formula	case	functional	remark	minimum O(molecule)–Hf(surface) distance [angstrom]	minimum Hf(molecule)–O(surface) distance [angstrom]	height of the precursor's Hf relative to the undisturbed layer's topmost non-H atom [angstrom]	net QTAIM (Bader) charge of the adsorbed species [e]
a-HfO₂ slab with 6.7 surface OH per nm²	Hf(NO3)4 adsorbed on a full inhibitor layer of (dimethylamino)trimethylsilane (bound by SiMe3(NMe2) + H* → SiC3H9* + C2H7N; 2.5 per nm²), less one molecule per cell,, 1.19 nm² cell	r2SCAN+rVV10	one patch of a glass that a learned potential made	2.23	2.16	-2.3	-0.25